Simulation summary

WF4 (I4/mmm)
functional: r2SCAN+U
total magnetic moment per atom: 0.0 μ_B/atom

ordered ZrBr$_{1.5}$Cl$_{0.5}$ (Pm, no. 6)
functional: r2SCAN+rVV10
total magnetic moment per atom: 0.0 μ_B/atom

hexagonal La2O3 (P-3m1)
functional: r2SCAN+rVV10
total magnetic moment per atom: 0.0 μ_B/atom

ScRhGa$_{2}$ (Cmcm, no. 63)
functional: r2SCAN
total magnetic moment per atom: 0.0 μ_B/atom

vacancy-ordered double perovskite cesium hexachlororuthenate(IV)
functional: PBE
total magnetic moment per atom: 0.2 μ_B/atom

Mn$_{2}$B (dimanganese boride) (I4/mcm, no. 140)
functional: PBE
total magnetic moment per atom: 0.0 μ_B/atom

Na$_{2}$C$_{6}$O (P$\bar{3}$m1, no. 164)
functional: r2SCAN+rVV10
remark: the magnetic order is undecided
total magnetic moment per atom: 0.0 μ_B/atom

Gd$_{2}$FeTe$_{4}$ (Fd$\bar{3}$m, no. 227)
functional: r2SCAN
remark: the magnetic order is undecided
total magnetic moment per atom: 2.6 μ_B/atom

KAlSiS$_{4}$ (I$\bar{4}$, no. 82)
functional: HSE06
total magnetic moment per atom: 0.0 μ_B/atom

Mg$_{3}$(O$_{2}$)$_{4}$ (R$\bar{3}$m, no. 166)
functional: r2SCAN+rVV10
total magnetic moment per atom: 0.0 μ_B/atom

Mg$_{2}$MnN$_{3}$ (Cmc2$_{1}$, no. 36)
functional: r2SCAN
total magnetic moment per atom: 0.0 μ_B/atom

Pb$_{2}$TiVO$_{6}$ (P4mm, no. 99)
functional: r2SCAN+U
total magnetic moment per atom: 0.0 μ_B/atom

KNi2SbTe2 (P63/mmc)
functional: r2SCAN
total magnetic moment per atom: 0.0 μ_B/atom

MgAl$_{2}$H$_{8}$ (magnesium aluminum hydride) (C2/m, no. 12)
functional: r2SCAN
total magnetic moment per atom: 0.0 μ_B/atom

Na$_{2}$FeSiSe$_{4}$ (I$\bar{4}$, no. 82)
functional: r2SCAN
total magnetic moment per atom: 0.0 μ_B/atom

Ag$_{3}$PSe$_{4}$ (Pmn2$_{1}$, no. 31)
functional: r2SCAN+rVV10
total magnetic moment per atom: 0.0 μ_B/atom